r2SCAN+rVV10 run on rearranged form of bare β-Si3N4(0001), after replacing 2 N by 3 O at 0.7 places per nm², periodic surface cell, 1.50 nm² in area (remark: from a provisional projection) finished: initial-state average ICOHP of the back bonds to N left unbroken, for surface Si that gains 1 added O neighbours = -7.46 eV, mean ICOHP per intact Si–N back bond in the modified surface, surface Si carrying 1 added O = -7.87 eV
r2SCAN run on host Zn-O bond close to the interface of an amorphous HfO₂ film on amorphous InGaZnO₄, 0.4 Å into the amorphous HfO2 from interface 1, total charge 0, reaction: Zn-O + H2O → Zn-OH + H-O (remark: one path at one site in one model; not checked against measurements) finished: ΔE‡ (forward) = 1.38 eV, E_a,rev = 1.52 eV, ΔE = E_final − E_initial = -0.15 eV
ωB97M-V//ωB97X-D3(BJ) run on gaseous Mo(CO)3(NH3)⁺, cation of: amminetricarbonylmolybdenum finished: multiplicity of the most stable spin state = 2
PBE0-D3(BJ)/SMD//B3LYP-D4 with no outer waters run on the aqueous conversion of [Si(C3H2O4)(OH)3]⁻ (trigonal bipyramidal, singlet, ligand bound by 2 carboxyl O) to [Si(C3H2O4)(OH)3]⁻ (tetrahedral, singlet, ligand bound by 1 carboxyl O), ligand, in any protonation state: malonate (remark: not checked against measurements) finished: standard-state Gibbs free energy change (25 °C) = 1.6 kJ/mol
ωB97X-D3(BJ) run on gaseous AlCl(SH)⁻, singlet, anion of: chloro(sulfanyl)aluminium finished: aluminum–chlorine distance = 2.271 Å, aluminum–sulfur distance = 2.323 Å, chlorine–aluminum–sulfur angle = 94 °
rev-vdW-DF2 run on CH₄ on clean CoSi₂(111) with a Si-Co-Si trilayer termination, coverage 0.91 × 10¹⁴ cm⁻², molecular state (remark: not checked against measurements) finished: adsorption energy (negative if bound) = -0.12 eV
harmonic transition-state theory on optB88-vdW//rev-vdW-DF2 run on SiH₂OC(CH₃)(CHC(CH₃)(O))* → acac* + SiH₂* on Ru(10-11), acac: acetylacetonate (remark: the same calculation in rev-vdW-DF2 missed its lab check on barriers; the barrier may be too low, as DFT didn't follow the whole path; a reactant or product has no intact minimum) finished: log10 of the reverse reaction rate per site in s⁻¹ at unit coverages and 300 °C = 7.0
PBEsol run on H-terminated Si(110) (apart from the reaction site), band of the torsion of SiH bonded to Ge (mixed with the bend of H bonded to two Si; one mode per cell) at the reacting site after the step SiH3* → SiH* + H2(g) (at two bonded surface atoms (Ge-SiH3 and Ge-H)), computational cell 1.3 nm² in area (remark: not checked against measurements; the product may have lower forms) finished: out-of-plane IR intensity per cell = 1.2 km/mol
optB88-vdW//r2SCAN+rVV10 run on amorphous TiO2 with 4.1 OH per nm², reaction BuPO3H2 → O2P(OH)Bu* + H* (by O-H scission; BuPO3H2 = butylphosphonic acid), 1.46 nm² cell (remark: not checked against measurements; one patch of a glass that a learned potential made) finished: reaction energy to the adsorbed products, relative to the separated reactants = -2.36 eV
transition-state theory on CCSD(T)//PBE0-D3(BJ) run on the gas-phase reaction SnF4 + H2O → SnF3(OH) + HF (remark: not checked against measurements; the saddle lies below the separated products; the reactants first form a complex; the barrier from the reactants' complex may be much higher) finished: log10(k′/s⁻¹), with k′ the pseudo-first-order rate constant at 100 Pa co-reactant and 200 °C = 3.0, log10(k′/s⁻¹), with k′ the pseudo-first-order rate constant at 100 Pa co-reactant and 300 °C = 3.0, log10(k′/s⁻¹), with k′ the pseudo-first-order rate constant at 100 Pa co-reactant and 400 °C = 3.0
transition-state theory on HSE06-D3(BJ)//r2SCAN+rVV10 run on SiOCH model surface of methylated a-SiO₂ (2.8 Si-CH₃/nm², 1.4 OH/nm²), reaction imidazole → N2C3H3* + H* (by N-H scission, opening one of the surface's Si-O bonds), A = 1.45 nm², P = 10 Pa (remark: r2SCAN+rVV10 missed its lab check on sticking probabilities; a lower path may exist; one patch of a glass that a learned potential made; the slab may have a lower form; with estimated vibrations) finished: base-10 logarithm of the unimolecular rate constant from the adsorbed state in s⁻¹ at 250 °C = -12.5
r2SCAN+rVV10 on r2SCAN geometries run on an extra Ag atom in hydrogenated amorphous silicon, with 10% H, charge -1, Fermi level at mid-gap, mean over cells' lowest sites (remark: not checked against measurements; a learned potential made the glass) finished: solution energy relative to bulk Ag = 0.29 eV, solution energy (atomic Ag reference) = -2.88 eV
LAK on r2SCAN geometries run on non-crystalline In-Ga oxide of metal composition In:Ga = 2:1, O atom (bonded to 3 In and 1 Ga; 2.44 Å from the defect) at an O vacancy (charge 0; the missing O was bonded to 3 In and 1 Ga; nearest metals In at 1.7 Å, In at 2.0 Å, Ga at 2.2 Å, In at 2.7 Å and Ga at 3.3 Å) (remark: such values missed their lab check; a learned potential made the glass; includes a lasting rearrangement of the glass) finished: C_Q (e²qQ/h) of ¹⁷O = -2.98 MHz
ωB97M(2)//PBE0-D3(BJ) run on the gas-phase reaction [Ca(OtBu)2]2 → 2 Ca(OtBu)2 (remark: not checked against measurements) finished: Δ_dissH(298 K) = 260.0 kJ/mol
HSE06 on r2SCAN geometries run on In₂O₃ in the amorphous state, O atom (bonded to 3 In at 2.10 to 2.16 Å), non-defective cell, melt-quench realization 3 (remark: such values missed their lab check; a learned potential made the glass) finished: C_Q (e²qQ/h) of ¹⁷O = 4.19 MHz
r2SCAN-D4//ωB97X-D3(BJ) run on gaseous SiH2(AsH3), name: (arsine)dihydridosilicon (remark: not checked against measurements) finished: VIE = 7.91 eV, AIE (cation rearranges) = 7.07 eV
PBEsol run on 3C-silicon carbide, Cu diffusing interstitially, path: the lowest for long-range travel, charge +1 (remark: not checked against measurements) finished: lowest eigenvalue of the saddle-point elastic dipole tensor relative to the orientation-averaged ground state (positive for lattice expansion) = -4.2 eV, intermediate principal value of the saddle-point elastic dipole tensor relative to the orientation-averaged ground state (positive = expansive) = 5.7 eV, largest eigenvalue of ΔP_ij = P_ij(saddle) − ⟨P_ij(ground state)⟩ averaged over orientations (positive for lattice expansion) = 5.7 eV
transition-state theory on r2SCAN+rVV10 run on hydrogenated amorphous SiCN with 39 atomic percent hydrogen (simulated as Si₃₆N₂₂C₂₈H₅₄), reaction Si-CH3 + NH3 → Si-NH2 + CH4 of one molecule with one Si-CH3 bond, representative scissile bond of 1.87 Å, attacked Si center bearing 2 N and 2 C, departing C bearing 3 H and 1 Si, angled 110°, 111° and 113° from that bond (remark: not checked against measurements; the glass is a bond-switching model; no tunnelling or back reaction) finished: log10 of the pre-exponential factor in s⁻¹ at 900 °C, including the zero-point contribution = 13.5
RPBE on rescaled r2SCAN geometries run on Pd2Si (P-62m), F trapped at a vacancy of Pd, the lowest of the inequivalent Pd sites (remark: not checked against measurements) finished: log₁₀(N_vac/N_host) for a trapped F fraction of 0.5 at T = 100 °C = -12.8, log₁₀(N_vac/N_host) for a trapped F fraction of 0.5 at T = 400 °C = -7.5, log₁₀(N_vac/N_host) for a trapped F fraction of 0.5 at T = 800 °C = -5.1
transition-state theory on optB88-vdW//r2SCAN+rVV10 (no better than guessing on published processes) run on clean Cu(111) vs. amorphous Ta₂O₅ with 4.7 OH/nm², initial uptake of HfCl4 after the inhibitor pyridine (100 Pa; a full layer wherever it stays), precursor pressure of 10 Pa (remark: r2SCAN+rVV10 missed its lab check on sticking probabilities; first steps on ideal surfaces, not a film's selectivity; one patch of a glass that a learned potential made; the limits are for a further step that takes 1 s or no time; the slab has a lower form; this approach missed its lab check on selectivity; uptake on Cu(111) is rough; uptake on Ta2O5 may be too high) finished: lower limit of log10 r_uptake(Cu(111)) − log10 r_uptake(Ta₂O₅) at 150 °C = -8.1, lower limit of log10 r_uptake(Cu(111)) − log10 r_uptake(Ta₂O₅) at 250 °C = -9.6, lower limit of log10 r_uptake(Cu(111)) − log10 r_uptake(Ta₂O₅) at 350 °C = -10.6, upper bound of log_10(r_Cu(111)/r_Ta₂O₅), r = uptake rate, at 150 °C = 0.0, upper bound of log_10(r_Cu(111)/r_Ta₂O₅), r = uptake rate, at 250 °C = 0.0, upper bound of log_10(r_Cu(111)/r_Ta₂O₅), r = uptake rate, at 350 °C = 0.0
ωB97M-V//ωB97X-D3(BJ) run on gas-phase dissociative electron attachment e⁻ + Ir(Me-amd)(C2H4)2 → Ir(C2H4)2⁻ + Me-amd, Me-amd: N,N'-dimethylacetamidinato (remark: not checked against measurements) finished: thermodynamic threshold (T = 0 K) = 2.73 eV
PBEsol on r2SCAN+rVV10 geometries run on Ta-substituted anatase TiO₂ with 4 of the Ti atoms replaced and 1 removed in every 12 formula units, most stable arrangement identified, P1 cell fully relaxed at 0 GPa, ideal anatase axis convention with a ≤ b (remark: this method missed its lab check) finished: ε_∞ along a = 6.05, ion-clamped dielectric constant along b = 6.00, ε_∞ along c = 5.55
ωB97M-V/SMD//B3LYP-D4 run on the aqueous cleavage of the Ti-O bond of Ti(OH)2F-OTi(OH)3 (a cluster model of TiO2) by HF, 3 further explicit waters, etchant at 1 mol/L, a path on which the metal first binds the new group (remark: this method missed its lab check; includes the metal's uptake of water; the metal may hold too few waters; forms with a further bridge, which can be much lower, were left out) finished: electronic energy of the product complex relative to the isolated reactants = -80.7 kJ/mol
DD-r2SCAN run on cubic boron nitride (BN) (F-43m), Si replacing B (Si_B), charge-state-specific ground-state geometry (remark: not checked against measurements) finished: defect relaxation volume in charge state +1 at E_F = E_VBM = 6.7 Å3, relaxation volume (charge state +1, electron reservoir at the CBM) = 7.3 Å3, ∂E^f/∂ε_biax, (001) plane, tensile ε > 0, q = +1, E_F = VBM = -270 meV/%, dE^f/dε under [110] uniaxial tension, charge state +1, E_F = E_V = -136 meV/%